First-principles data

## CaB₂SiO₆ (space group R3̄), +2% biaxial strain in the (11-20) plane, other dimensions held
DFT-r2SCAN results
mean nearest-neighbour distance: 1.524 Å
smallest first-neighbour distance of silicon: 1.790 Å
maximum distance from Si to its first-shell neighbors: 1.818 Å

## ZrCuAg₂ (space group I4̄m2), on the lattice of ZrAuAg2
DFT-r2SCAN results
mean nearest-neighbour distance: 2.893 Å
average distance from the Cu site to its 12 nearest neighbors: 2.980 Å

## In₃Al₂P₂Sb₃ (space group R3m), +3% uniaxial strain along [1-100], other dimensions held
DFT-r2SCAN results
mean nearest-neighbour distance: 2.623 Å
smallest first-neighbour distance of indium: 2.574 Å
maximum distance from In to its first-shell neighbors: 2.824 Å

## SnO₂ (space group Pnma), on the lattice of PbO2
DFT-r2SCAN results
mean nearest-neighbour distance: 2.100 Å
average distance from the Sn site to its 7 nearest neighbors: 2.211 Å

## Zr₅Co (space group P4/mmm), +3% shear strain between [100] and [001]
DFT-r2SCAN results
mean nearest-neighbour distance: 2.925 Å
smallest first-neighbour distance of zirconium: 2.704 Å
maximum distance from Zr to its first-shell neighbors: 3.244 Å

## TiMoPd (space group P4/nmm), on the lattice of VMoPd
DFT-r2SCAN results
mean nearest-neighbour distance: 2.593 Å
average distance from the Ti site to its 14 nearest neighbors: 2.841 Å

## GeSi₆C₇ (space group R3m), on the lattice of SnSi6C7
DFT-r2SCAN results
mean nearest-neighbour distance: 1.925 Å
average distance from the Ge site to its 4 nearest neighbors: 1.973 Å

## SrCaIn₄O₈ (space group F4̄3m), on the lattice of SrCaSc4O8
DFT-r2SCAN results
mean nearest-neighbour distance: 2.166 Å
average distance from the In site to its 6 nearest neighbors: 2.161 Å